Q: What does rev-vdW-DF2 give for the reaction AlH3(N(CH3)3)* → AlH2(N(CH3)3)* + H* on Al-terminated θ-CuAl2(001) precovered with 2.2 acac per nm² (1.83 nm² cell, acac: acetylacetonate) (remark: the layer has a lower arrangement that the search missed; the barrier may be too high, as the path starts above the reactants' lowest state; the layer rearranges into a higher form than its reference, and a lower one may exist)?
A: The Al-H distance in the transition state (breaking bond) is 2.64 Å, the magnitude of the transition state's imaginary frequency (rigid slab) is 176 cm-1 and the zero-point correction to the forward barrier is -0.06 eV.

Task: estimate the rev-vdW-DF2//r²SCAN+rVV10 result for an inhibitor layer of butylsilane (bound by SiH3(nBu) → SiC4H11* + ½ H2) on bare TiN(100) (1.78 nm² cell) (remark: r2SCAN+rVV10 missed its lab check on layers' densities and losses; its electronic state is in doubt).
Answer: reaction energy per added molecule (from 2.2 to 3.4 per nm²) -0.15 eV, reaction energy per added molecule (from 3.4 to 3.9 per nm²) -0.24 eV, reaction energy per added molecule (from 3.9 to 4.5 per nm²) -0.13 eV and reaction energy per added molecule (from 4.5 to 5 per nm²) -0.43 eV

Q: What does hybrid DFT (HSE06) give for Mg_Hf in baddeleyite-type HfO2 (spin magnetic moments of 1 and 0 μB in charge states +1 and 0, respectively) (remark: the same atoms are lower as another defect; such energies were too low in their lab check)?
A: The vertical emission energy if radiative (electron capture at charge +1) is 3.62 eV.

Q: What does scalar-relativistic MP2 give for an isolated pair of neutral Ti and Bi atoms (lowest electronic state found, relative to the separate atoms) (remark: not checked against measurements)?
A: The interaction energy (0.45 Å apart) is 3326.7 eV, the interaction energy (0.5 Å apart) is 2430.3 eV, the interaction energy (0.6 Å apart) is 1359.1 eV, the interaction energy (0.7 Å apart) is 784.8 eV, the interaction energy (0.8 Å apart) is 476.3 eV and the interaction energy (0.9 Å apart) is 303.2 eV.

Task: estimate the HSE06 on r²SCAN geometries result for an O vacancy holding one H (charge 0; as H on metal; the missing O was bonded to 1 In and 2 Zn; nearest metals Zn at 1.8 Å, Zn at 2.0 Å, In at 2.1 Å, In at 3.2 Å and Zn at 3.3 Å) in amorphous ternary oxide containing indium and zinc in a mole ratio of 1 to 2 (remark: not checked against measurements; a learned potential made the glass; it may ionize in a larger cell; this form is never the stable one in HSE06).
Answer: standard deviation of the whole ESR pattern from In, Ga and H hyperfine splittings 312.8 mT, standard deviation of the whole ESR pattern from In, Ga and H hyperfine splittings (without the nucleus that adds most) 157.0 mT and participation ratio of the spin (as a share of a cell of about 160 atoms) 0.066

Q: What does r²SCAN+rVV10 give for an unsupported 8-cation-layer Hf0.5Zr0.5O2 (110) slab cleaved from the monoclinic P21/c phase (hafnium planes alternating with zirconium planes, each surface having 1 oxygen atom(s) per 38 Å² cell replaced with 2 fluorine atoms apiece) (remark: not checked against measurements)?
A: The effective coordination number in cation layer 1 (counted from the face with the higher vacuum level) is 5.8, the effective coordination number in cation layer 2 (counted from the face with the higher vacuum level) is 6.7, the effective coordination number in cation layer 3 (counted from the face with the higher vacuum level) is 6.7, the effective coordination number in cation layer 4 (counted from the face with the higher vacuum level) is 6.7, the effective coordination number in cation layer 5 (counted from the face with the higher vacuum level) is 6.7 and the effective coordination number in cation layer 6 (counted from the face with the higher vacuum level) is 6.7.

Task: estimate the r²SCAN + T-matrix and Boltzmann transport result for a vacant N lattice site in wurtzite AlN (charge state +1, free-carrier scattering neglected, defect concentration 1 × 10²⁰ cm⁻³, directionally averaged) (remark: this method missed its lab check on dopants that give free carriers; the defect's scattering is probably a little low; a lower structure may have been missed; this charge state may not be the stable one).
Answer: lattice thermal conductivity at 300 K (free paths limited by boundaries to 20 nm) 28.9 W/(m K), lattice thermal conductivity at 300 K (free paths limited by boundaries to 100 nm) 60.2 W/(m K) and lattice thermal conductivity at 300 K (free paths limited by boundaries to 1000 nm) 109 W/(m K)

Task: estimate the PBE0-D3(BJ)//ωB97X-D3(BJ) result for the gas-phase dissociative ionization e⁻ + c-C4H3F5 → C4H2F5 (SMILES FC1[CH]C(F)(F)C1(F)F) + H⁺ + 2 e⁻ (parent molecule: 1,1,2,2,3-pentafluorocyclobutane).
Answer: thermochemical threshold energy at 0 K 17.86 eV